| crystal | system | theory | vibrational wavenumber of H in the frozen host (lowest of its three modes) [cm^-1] | H vibrational frequency (second highest of three modes, frozen lattice) [cm^-1] | H local vibrational mode (LVM) frequency, highest of three, host frozen [cm^-1] |
|---|---|---|---|---|---|
| subsurface interstitial H under the Pd(100) surface | 1.6 H atoms/nm², most stable site 2.15 to 4.3 Å deep | rev-vdW-DF2 | 313 | 331 | 334 |